Simulation summary

| formula | symmetry | method | mean distance from Te to its 4 nearest neighbours [Å] | mean distance from S to its 4 nearest neighbours [Å] |
|---|---|---|---|---|
| ordered Mg0.2Cd0.8Te0.4S0.6 | Cm, no. 8 | DFT-r2SCAN | 2.798 | 2.555 |